When a complex of substitutional yttrium on the aluminum site and substitutional zinc on the aluminum site in sapphire (Al<sub>2</sub>O<sub>3</sub>) (charge +2, spin 3/2, about C1 symmetry, nucleus: Al with 6 O at 1.83 to 2.00 Å, 1.91 Å from the atom with the most spin) is calculated with PBEsol on HSE06 geometries (remark: the ground state is unsure; the isotropic part lacks core polarization), the ²⁷Al Fermi contact coupling A<sub>iso</sub> is -5.90 MHz and the b(²⁷Al) = (A<sub>∥</sub> − A<sub>iso</sub>)/2 is 0.24 MHz. When substitutional palladium on the aluminum site in wurtzite AlN (P6<sub>3</sub>mc) (charge +1, spin 1, about C3v symmetry, nucleus: Al with 4 N at 1.88 to 1.98 Å, 4.82 Å from the atom with the most spin) is calculated with DD-PBE0 on HSE06 geometries (remark: the isotropic part lacks core polarization), the ²⁷Al Fermi contact coupling A<sub>iso</sub> is 0.15 MHz and the b(²⁷Al) = (A<sub>∥</sub> − A<sub>iso</sub>)/2 is 0.21 MHz.